Computed values

## unsupported 6-cation-layer ZrO2 (100) slab cleaved from the cubic Fm-3m phase, no adsorbates, symmetry imposed
LDA on r²SCAN+rVV10 geometries results
remark: not checked against measurements
energy of the parent bulk crystal relative to the bulk monoclinic (P21/c) phase: 94.9 meV per cation

## a free-standing (100) film of 6 cation layers cut from tetragonal (P42/nmc) Hf0.5Zr0.5O2, indexed on a 3.6 × 3.6 × 5.2 Å cell, Hf and Zr in alternate planes, bare
PBEsol on r²SCAN+rVV10 geometries results
remark: not checked against measurements
energy of the parent bulk crystal relative to the bulk monoclinic (P21/c) phase: 106.7 meV per cation

## unsupported 8-cation-layer HfO2 (100) slab cleaved from the tetragonal P42/nmc phase, indices referred to a 3.6 × 3.6 × 5.2 Å cell, 3 O adsorbed as peroxide per 37 Å² surface cell on each side
LDA on r²SCAN+rVV10 geometries results
remark: not checked against measurements
energy of the parent bulk crystal relative to the bulk monoclinic (P21/c) phase: 114.6 meV per cation